First-principles data

Compound  Case  Theory  Remark  Result
thermal-mode ALD Ru on Ru(0001) (precursor: Ru(CO)5, co-reactant: H2O)  doses: 10 Pa for 2 s then 100 Pa for 10 s, with 5 s purges  a mean-field microkinetic model on r2SCAN+rVV10//rev-vdW-DF2 (worse than guessing on published processes)  this model missed its lab check; the model has no sink for the precursor's carbon, so any that stays limits growth; unlimited, CVD-like growth from an endless supply of gas  net growth per cycle of ruthenium at a deposition temperature of 100 °C 1.9 atoms/nm²
porous organosilicate glass (SiCOH) with two methyl groups to three Si (modelled as Si27C18O45H54)  reaction Si-CH3 + H2 → Si-H + CH4 of one molecule with one Si-CH3 bond, at one 1.84 Å bond picked for a low transition state, with the attacked Si bonded to 3 O and 1 C, and the leaving C to 3 H and 1 Si at angles of 109°, 111° and 112° to the bond  r2SCAN+rVV10  this method missed its lab check on reaction energies; the glass is a bond-switching model  ΔE_rxn (vs. free molecule + empty glass, by-product removed to the gas phase, negative = favourable) -0.02 eV
(Ca, Ti)-codoped w-GaN with Ca on 16.7% and Ti on 16.7% of cation sites  stress-free, one quasi-random Ga32Ca8Ti8N48 cell, uniform polarization reversal through the layered hexagonal structure  DFT (LDA)  not checked against measurements  ferroelectric switching barrier 246.2 meV per formula unit; relative energy of the reversed state (initial state = 0, dopants not redistributed) -0.2 meV per formula unit; half of the polarisation reversal 2P_s along the c-axis 122.6 μC/cm²
amorphous InGaZnO4  Ga atom (bonded to 4 O; 3.84 Å from the defect) at an O vacancy (charge +2; the missing O was bonded to 2 In, 1 Ga and 1 Zn; nearest metals Ga at 2.1 Å, In at 2.4 Å, Zn at 2.6 Å, In at 2.8 Å and Zn at 3.2 Å)  DFT-r2SCAN  such values missed their lab check; a learned potential made the glass; includes a lasting rearrangement of the glass  quadrupole interaction constant C_Q of the ⁷¹Ga nucleus 21.6 MHz; quadrupole asymmetry parameter η 0.61
gas-phase dissociation AlHMe⁻ → AlH + CH3⁻  -  ωB97M-V//ωB97X-D3(BJ)  not checked against measurements  energy change on dissociation at 0 K 2.76 eV
gas-phase dissociative ionization e⁻ + Si(OMe)3 → Si(OMe)2⁺ + OCH3 + 2 e⁻  -  CCSD(T)//ωB97X-D3(BJ)  not checked against measurements  minimum energy thermochemically required for the reaction at 0 K 11.43 eV
antiperovskite Y3TlC  r2SCAN structure  LAK  its Fermi surface is small, so slight doping could change this greatly  ρ₀λ product (constant mean free path approximation) 307 ×10⁻¹⁶ Ω m²
transition state of the gas-phase ligand exchange Rh(acac)(cod) + SiH2Cl2 → Rh(cod)Cl + SiH2ClOC(CH3)(CHC(CH3)(O))  singlet path; acac: acetylacetonate, cod: 1,5-cyclooctadiene  ωB97X-D3(BJ)  -  magnitude of ν_imag 120 cm-1; Σq_Hirshfeld (atoms of reactant 1) 0.26 e